Relaxed structures from a DFT study of interstitial Ni at the As core of the Lomer edge dislocation in GaAs (F-43m)

They can include metastable forms and reference structures, such as a clean host or a free molecule. Learned potentials proposed many of the starting structures, and made any amorphous part.

The defect in the dipole's cell (As280Ga280Ni, charge +2), relaxed in r2SCAN:
561
Lattice="19.9079 -20.1493 -2.0116 19.9108 20.1493 1.9971 0 0 16.0337" pbc="T T T"
Ga 19.955 -17.999 -0.012
As 22.047 -16.563 -0.014
As 18.077 -16.506 -0.012
Ga 20.446 -12.252 -0.014
Ga 24.434 -12.29 -0.017
Ga 16.551 -12.142 -0.011
Ga 12.635 -11.977 -0.009
As 26.509 -10.892 -0.02
As 18.536 -10.754 -0.012
As 22.456 -10.817 -0.016
As 10.618 -10.67 -0.006
As 14.641 -10.676 -0.011
Ga 8.623 -6.673 -0.001
Ga 12.603 -6.674 -0.01
Ga 16.509 -6.564 -0.011
Ga 20.379 -6.478 -0.01
Ga 24.387 -6.465 -0.006
Ga 28.468 -6.363 0.01
Ga 32.593 -6.374 -0.009
As 10.617 -5.364 -0.004
As 6.718 -5.225 -0.001
As 14.512 -5.224 -0.008
As 18.364 -5.036 -0.008
As 22.322 -5.024 -0.006
As 26.356 -4.957 0.01
As 34.711 -4.978 -0.014
As 30.543 -4.836 0.01
Ga 9.39 -1.242 -0.006
Ga 11.823 -1.245 -0.002
Ga 5.549 -0.823 -0.004
Ga 15.672 -0.823 -0.006
Ga 1.544 -0.741 -0.004
Ga 19.689 -0.74 -0.007
Ga 23.727 -0.691 -0.004
Ga 37.338 -0.693 -0.021
Ga 27.847 -0.649 0.047
Ga 33.266 -0.608 -0.03
As 19.565 -19.397 1.994
Ga 18.296 -15.093 1.992
Ga 22.262 -15.142 1.991
As 20.331 -13.672 1.991
As 24.348 -13.741 1.989
As 16.476 -13.518 1.993
Ga 18.539 -9.363 1.992
Ga 22.457 -9.375 1.989
Ga 26.492 -9.412 1.985
Ga 10.616 -9.329 1.999
Ga 14.636 -9.332 1.993
As 8.608 -8.013 2.003
As 12.629 -8.014 1.995
As 16.585 -7.932 1.994
As 20.475 -7.902 1.993
As 24.46 -7.939 1.989
As 28.5 -7.903 1.982
Ga 10.603 -4.034 1.999
Ga 6.833 -3.866 2.005
Ga 14.381 -3.865 1.995
Ga 18.153 -3.627 1.995
Ga 22.109 -3.596 1.999
Ga 26.168 -3.508 2.027
Ga 34.906 -3.521 1.982
Ga 30.757 -3.417 2.036
As 8.782 -2.518 1.996
As 12.434 -2.519 2.006
As 5.116 -2.213 2.001
As 16.106 -2.211 2
As 20.033 -2.141 2
As 24.018 -2.106 2.004
As 37.034 -2.109 1.988
As 32.937 -2.014 1.981
Ga 8.184 1.908 1.997
Ga 13.028 1.906 2.002
Ga 4.058 2.099 1.999
Ga 17.16 2.098 1.999
Ga 21.173 2.154 1.994
Ga 35.93 2.214 1.987
Ga 25.082 2.253 1.97
Ga 28.786 2.692 2.002
Ga 32.251 2.672 2.003
As 10.611 3.105 2
As 6.243 3.465 1.996
As 14.977 3.459 2.004
As 19.081 3.585 2.001
As 23.035 3.669 1.99
As 26.762 3.944 1.991
As 34.275 3.929 1.993
As 30.526 4.282 1.992
Ga 8.602 7.717 1.998
Ga 12.63 7.716 1.999
Ga 16.703 7.857 2
Ga 20.691 7.899 1.999
Ga 24.591 8.01 1.996
Ga 28.51 8.173 1.994
As 10.618 9.242 1.998
As 14.631 9.256 1.995
As 18.681 9.331 2
As 22.605 9.394 1.999
As 26.505 9.475 1.997
Ga 24.633 13.582 1.999
Ga 16.772 13.673 1.997
Ga 20.769 13.667 1.998
As 18.827 15.121 1.997
As 22.78 15.11 1.997
As 28.115 -1.986 2.148
Ga 19.955 -17.999 3.999
As 22.047 -16.563 3.996
As 18.077 -16.506 3.997
Ga 20.446 -12.252 3.996
Ga 24.434 -12.29 3.995
Ga 16.551 -12.142 3.998
Ga 12.635 -11.977 4.002
As 26.509 -10.892 3.997
As 18.535 -10.754 3.997
As 22.456 -10.816 3.996
As 10.618 -10.67 4.003
As 14.641 -10.675 3.998
Ga 8.623 -6.673 4.008
Ga 12.601 -6.674 3.999
Ga 16.505 -6.565 3.998
Ga 20.37 -6.482 3.998
Ga 24.365 -6.49 3.998
Ga 28.423 -6.444 3.997
Ga 32.687 -6.426 3.998
As 10.616 -5.364 4.004
As 6.719 -5.225 4.008
As 14.509 -5.224 4.001
As 18.358 -5.036 4
As 22.311 -5.03 3.999
As 26.33 -5.002 3.998
As 30.54 -5.035 3.996
As 34.742 -4.966 3.996
Ni 29.518 -2.922 3.994
Ga 9.388 -1.243 4.003
Ga 11.82 -1.246 4.007
Ga 5.55 -0.823 4.005
Ga 15.661 -0.822 4.003
Ga 1.547 -0.74 4.006
Ga 19.665 -0.736 4.002
Ga 23.674 -0.682 4
Ga 37.342 -0.689 3.993
Ga 33.265 -0.614 3.995
Ga 27.592 -0.48 3.999
As 7.744 0.526 4.001
As 13.473 0.522 4.01
As 3.678 0.697 4.004
As 17.536 0.698 4.006
As 21.548 0.76 4.003
As 35.446 0.827 3.992
As 25.484 0.924 4.002
As 31.745 1.318 3.996
As 29.245 1.35 3.998
Ga 10.613 4.634 4.005
Ga 6.405 4.909 4.002
Ga 14.817 4.905 4.007
Ga 18.869 5.006 4.006
Ga 22.834 5.07 4.004
Ga 26.674 5.31 4
Ga 34.373 5.305 3.993
Ga 30.526 5.58 3.996
As 8.582 6.211 4.003
As 12.645 6.211 4.005
As 16.784 6.404 4.008
As 20.799 6.481 4.007
As 24.662 6.638 4.003
As 28.516 6.841 3.999
As 32.536 6.841 3.994
Ga 10.619 10.739 4.006
Ga 14.65 10.74 3.999
Ga 18.684 10.774 4.005
Ga 22.603 10.784 4.004
Ga 26.507 10.818 4.002
As 16.682 12.213 4.002
As 20.667 12.244 4.003
As 24.558 12.215 4.003
As 12.646 12.257 3.995
Ga 22.983 16.52 4.001
Ga 19.036 16.55 4.001
As 21.105 18.005 3.999
As 28.116 -1.988 5.851
As 19.562 -19.398 6.004
Ga 18.296 -15.093 6.002
Ga 22.262 -15.142 6.001
As 20.332 -13.672 6.001
As 24.349 -13.741 6.001
As 16.475 -13.519 6.001
Ga 18.539 -9.363 6.002
Ga 22.457 -9.375 6.003
Ga 26.492 -9.412 6.009
Ga 10.616 -9.329 6.008
Ga 14.635 -9.332 6.003
As 8.608 -8.013 6.012
As 12.629 -8.015 6.005
As 16.585 -7.932 6.004
As 20.475 -7.902 6.003
As 24.46 -7.939 6.006
As 28.499 -7.903 6.013
Ga 10.603 -4.034 6.008
Ga 6.834 -3.865 6.014
Ga 14.382 -3.864 6.004
Ga 18.153 -3.626 6.004
Ga 22.109 -3.596 6
Ga 26.168 -3.509 5.97
Ga 34.905 -3.52 6.01
Ga 30.754 -3.416 5.957
As 8.782 -2.517 6.006
As 12.434 -2.518 6.014
As 5.116 -2.213 6.009
As 16.106 -2.211 6.008
As 20.033 -2.141 6.004
As 24.018 -2.106 5.997
As 37.033 -2.109 5.999
As 32.936 -2.013 6.009
Ga 8.184 1.908 6.007
Ga 13.028 1.906 6.013
Ga 4.057 2.099 6.009
Ga 17.16 2.098 6.011
Ga 21.173 2.154 6.012
Ga 35.93 2.214 5.996
Ga 25.082 2.253 6.034
Ga 28.786 2.692 5.994
Ga 32.251 2.672 5.989
As 10.611 3.104 6.01
As 6.243 3.465 6.006
As 14.977 3.459 6.014
As 19.081 3.585 6.013
As 23.034 3.67 6.019
As 26.762 3.944 6.008
As 34.275 3.929 5.994
As 30.526 4.282 6.001
Ga 8.599 7.715 6.009
Ga 12.632 7.715 6.01
Ga 16.703 7.858 6.012
Ga 20.691 7.899 6.013
Ga 24.591 8.01 6.009
Ga 28.511 8.173 6.003
As 10.617 9.236 6.009
As 14.63 9.258 6.01
As 18.681 9.331 6.012
As 22.605 9.394 6.01
As 26.505 9.475 6.007
Ga 24.635 13.581 6.008
Ga 16.788 13.667 6.009
Ga 20.776 13.665 6.008
As 18.837 15.121 6.006
As 22.784 15.11 6.006
Ga 19.955 -18 8.008
As 22.047 -16.564 8.005
As 18.079 -16.506 8.007
Ga 20.446 -12.251 8.006
Ga 24.434 -12.29 8.008
Ga 16.55 -12.143 8.006
Ga 12.634 -11.979 8.012
As 26.51 -10.892 8.013
As 18.535 -10.755 8.006
As 22.456 -10.816 8.007
As 10.619 -10.669 8.013
As 14.641 -10.677 8.008
Ga 8.623 -6.671 8.016
Ga 12.603 -6.673 8.007
Ga 16.51 -6.564 8.007
Ga 20.379 -6.479 8.006
Ga 24.386 -6.465 8.001
Ga 28.468 -6.363 7.984
Ga 32.593 -6.373 8.003
As 10.617 -5.363 8.013
As 6.718 -5.224 8.017
As 14.512 -5.223 8.01
As 18.364 -5.035 8.008
As 22.321 -5.024 8.005
As 26.355 -4.957 7.987
As 34.711 -4.977 8.006
As 30.543 -4.835 7.984
Ga 9.39 -1.242 8.012
Ga 11.823 -1.245 8.016
Ga 5.549 -0.823 8.015
Ga 15.672 -0.822 8.012
Ga 1.544 -0.74 8.016
Ga 19.689 -0.74 8.01
Ga 23.727 -0.691 8.005
Ga 37.338 -0.692 8.007
Ga 27.847 -0.648 7.951
Ga 33.266 -0.608 8.02
As 7.744 0.525 8.01
As 13.479 0.521 8.019
As 3.677 0.697 8.013
As 17.552 0.694 8.014
As 21.582 0.752 8.011
As 25.625 0.819 7.993
As 35.448 0.829 8.004
As 29.284 1.337 7.99
As 31.773 1.339 7.997
Ga 10.614 4.634 8.015
Ga 6.406 4.908 8.012
Ga 14.818 4.905 8.018
Ga 18.872 5.006 8.018
Ga 22.834 5.068 8.025
Ga 26.68 5.311 8.012
Ga 34.372 5.303 7.999
Ga 30.529 5.577 8.006
As 8.582 6.211 8.014
As 12.646 6.21 8.016
As 16.786 6.404 8.019
As 20.8 6.482 8.021
As 24.665 6.636 8.015
As 28.52 6.842 8.009
As 32.537 6.84 8.004
Ga 10.619 10.74 8.012
Ga 14.65 10.74 8.02
Ga 18.685 10.774 8.017
Ga 22.604 10.784 8.016
Ga 26.508 10.818 8.012
As 16.682 12.213 8.016
As 20.668 12.244 8.014
As 24.558 12.215 8.013
As 12.646 12.257 8.023
Ga 22.983 16.521 8.01
Ga 19.036 16.551 8.011
As 21.105 18.005 8.008
As 19.556 -19.401 10.011
Ga 18.298 -15.092 10.01
Ga 22.263 -15.141 10.01
As 20.333 -13.671 10.01
As 24.35 -13.74 10.011
As 16.476 -13.519 10.011
Ga 18.542 -9.362 10.01
Ga 22.466 -9.366 10.008
Ga 26.508 -9.385 10.007
Ga 30.525 -9.393 10.007
Ga 10.618 -9.327 10.016
Ga 14.638 -9.331 10.01
As 8.609 -8.012 10.021
As 12.631 -8.013 10.013
As 16.588 -7.931 10.012
As 20.479 -7.899 10.011
As 24.471 -7.922 10.008
As 28.518 -7.858 10.001
Ga 10.605 -4.033 10.016
Ga 6.832 -3.864 10.022
Ga 14.387 -3.863 10.012
Ga 18.168 -3.625 10.012
Ga 22.14 -3.594 10.01
Ga 26.229 -3.519 10.003
Ga 34.839 -3.519 10.009
Ga 30.536 -3.356 10.003
As 8.783 -2.518 10.014
As 12.438 -2.519 10.023
As 5.111 -2.213 10.018
As 16.116 -2.212 10.016
As 20.054 -2.144 10.013
As 24.065 -2.112 10.008
As 36.997 -2.114 10.007
As 28.233 -2.024 9.992
As 32.839 -2.021 10.009
Ga 8.185 1.908 10.016
Ga 13.034 1.905 10.021
Ga 4.058 2.099 10.018
Ga 17.17 2.095 10.019
Ga 21.19 2.147 10.017
Ga 25.134 2.197 10.006
Ga 35.932 2.213 10.008
Ga 28.793 2.667 10.004
Ga 32.26 2.676 10.004
As 10.613 3.104 10.019
As 6.243 3.465 10.015
As 14.984 3.457 10.023
As 19.094 3.58 10.021
As 23.072 3.637 10.016
As 26.773 3.929 10.009
As 34.281 3.932 10.005
As 30.523 4.271 10.005
Ga 8.602 7.718 10.018
Ga 12.631 7.717 10.02
Ga 16.705 7.857 10.023
Ga 20.692 7.898 10.025
Ga 24.593 8.009 10.019
Ga 28.513 8.172 10.014
As 10.618 9.242 10.02
As 14.631 9.256 10.024
As 18.682 9.331 10.023
As 22.607 9.393 10.02
As 26.507 9.474 10.017
Ga 24.633 13.583 10.017
Ga 16.772 13.674 10.019
Ga 20.769 13.668 10.017
As 18.827 15.121 10.015
As 22.78 15.111 10.014
Ga 19.955 -18.001 12.013
As 22.047 -16.566 12.012
As 18.078 -16.507 12.012
Ga 24.441 -12.28 12.012
Ga 20.45 -12.248 12.013
Ga 16.551 -12.143 12.015
Ga 12.635 -11.979 12.015
As 26.518 -10.875 12.013
As 18.537 -10.754 12.014
As 22.461 -10.81 12.013
As 10.619 -10.67 12.019
As 14.641 -10.677 12.014
Ga 8.623 -6.671 12.025
Ga 12.604 -6.672 12.016
Ga 16.512 -6.562 12.015
Ga 20.383 -6.476 12.015
Ga 24.389 -6.464 12.014
Ga 28.475 -6.369 12.014
Ga 32.585 -6.374 12.014
As 10.617 -5.363 12.021
As 6.717 -5.224 12.025
As 14.514 -5.223 12.018
As 18.367 -5.035 12.017
As 22.327 -5.022 12.016
As 26.363 -4.966 12.015
As 34.697 -4.974 12.013
As 30.533 -4.848 12.014
Ga 9.391 -1.242 12.02
Ga 11.824 -1.245 12.024
Ga 5.547 -0.824 12.022
Ga 15.677 -0.823 12.02
Ga 1.539 -0.742 12.023
Ga 19.698 -0.741 12.018
Ga 23.738 -0.7 12.017
Ga 37.327 -0.695 12.01
Ga 27.827 -0.629 12.016
Ga 33.241 -0.618 12.012
As 7.743 0.524 12.018
As 13.483 0.519 12.027
As 3.675 0.696 12.021
As 17.558 0.692 12.023
As 21.593 0.747 12.02
As 25.63 0.818 12.018
As 35.435 0.823 12.009
As 29.286 1.339 12.014
As 31.773 1.343 12.013
Ga 10.615 4.635 12.023
Ga 6.408 4.91 12.02
Ga 14.82 4.904 12.026
Ga 18.877 5.003 12.024
Ga 22.851 5.048 12.021
Ga 26.682 5.297 12.017
Ga 34.373 5.303 12.01
Ga 30.525 5.566 12.013
As 8.584 6.214 12.023
As 12.648 6.211 12.025
As 16.79 6.402 12.027
As 20.813 6.47 12.024
As 24.67 6.629 12.02
As 28.519 6.835 12.016
As 32.533 6.834 12.011
Ga 14.64 10.756 12.022
Ga 18.68 10.778 12.024
Ga 22.602 10.787 12.022
Ga 26.508 10.82 12.02
As 16.678 12.218 12.023
As 20.665 12.246 12.021
As 24.558 12.216 12.021
As 12.634 12.278 12.019
Ga 22.974 16.522 12.018
Ga 19.012 16.553 12.019
As 21.091 18.004 12.016
As 19.562 -19.399 14.018
Ga 18.296 -15.093 14.016
Ga 22.262 -15.142 14.014
As 20.332 -13.672 14.015
As 24.35 -13.74 14.012
As 16.475 -13.519 14.02
Ga 18.542 -9.361 14.018
Ga 22.466 -9.366 14.018
Ga 26.508 -9.385 14.021
Ga 30.525 -9.393 14.021
Ga 10.617 -9.329 14.023
Ga 14.637 -9.332 14.017
As 8.608 -8.013 14.028
As 12.63 -8.014 14.02
As 16.587 -7.931 14.019
As 20.479 -7.899 14.019
As 24.471 -7.922 14.02
As 28.518 -7.858 14.027
Ga 10.605 -4.033 14.025
Ga 6.832 -3.864 14.03
Ga 14.388 -3.863 14.02
Ga 18.168 -3.625 14.021
Ga 22.14 -3.594 14.023
Ga 26.23 -3.519 14.027
Ga 34.839 -3.519 14.016
Ga 30.536 -3.356 14.024
As 8.783 -2.518 14.021
As 12.438 -2.519 14.031
As 5.111 -2.214 14.026
As 16.116 -2.212 14.025
As 20.054 -2.144 14.024
As 24.065 -2.112 14.026
As 36.997 -2.114 14.014
As 28.233 -2.024 14.04
As 32.84 -2.021 14.015
Ga 8.185 1.907 14.023
Ga 13.034 1.904 14.028
Ga 4.058 2.098 14.025
Ga 17.171 2.095 14.026
Ga 21.191 2.146 14.023
Ga 25.134 2.197 14.031
Ga 35.932 2.213 14.009
Ga 28.793 2.667 14.024
Ga 32.26 2.676 14.022
As 10.613 3.103 14.026
As 6.244 3.464 14.022
As 14.984 3.457 14.03
As 19.095 3.579 14.028
As 23.072 3.637 14.027
As 26.773 3.929 14.024
As 34.281 3.932 14.016
As 30.523 4.271 14.021
Ga 8.603 7.725 14.025
Ga 12.628 7.723 14.026
Ga 16.701 7.862 14.027
Ga 20.692 7.898 14.022
Ga 24.593 8.009 14.021
Ga 28.512 8.172 14.017
As 10.616 9.252 14.025
As 14.627 9.265 14.026
As 18.682 9.331 14.025
As 22.606 9.393 14.024
As 26.507 9.474 14.022
Ga 24.631 13.584 14.025
Ga 16.763 13.679 14.025
Ga 20.765 13.67 14.025
As 18.821 15.122 14.023
As 22.777 15.111 14.022
As 7.744 0.524 16.026
As 13.479 0.52 16.035
As 3.677 0.696 16.028
As 17.552 0.694 16.031
As 21.583 0.751 16.029
As 25.625 0.819 16.043
As 35.448 0.828 16.014
As 29.284 1.337 16.039
As 31.773 1.338 16.029
Ga 10.613 4.635 16.028
Ga 6.407 4.91 16.026
Ga 14.817 4.905 16.031
Ga 18.872 5.005 16.028
Ga 22.834 5.068 16.017
Ga 26.68 5.311 16.021
Ga 34.372 5.302 16.021
Ga 30.528 5.577 16.021
As 8.583 6.214 16.027
As 12.645 6.212 16.028
As 16.786 6.403 16.03
As 20.8 6.481 16.026
As 24.665 6.635 16.024
As 28.52 6.842 16.022
As 32.537 6.84 16.018
Ga 14.641 10.755 16.03
Ga 18.682 10.776 16.029
Ga 22.602 10.785 16.028
Ga 26.508 10.819 16.026
As 16.679 12.216 16.027
As 20.665 12.245 16.028
As 24.557 12.215 16.027
As 12.634 12.278 16.032
Ga 22.974 16.522 16.027
Ga 19.012 16.552 16.027
As 21.091 18.003 16.024
